Simulation summary

Within r²SCAN, zinc indium telluride (I-42m) is found to have a formation enthalpy of -0.50 eV atom⁻¹.

Within r²SCAN, GaHgNi₃S₂ (R-3m) is found to have a formation enthalpy of -0.36 eV atom⁻¹.

Within r²SCAN+rVV10, MgBiPo (R-3m) is found to have a formation enthalpy of -0.43 eV atom⁻¹.

Within r²SCAN+rVV10, TaSn₆OF₁₅ (Cc) is found to have a formation enthalpy of -2.65 eV atom⁻¹.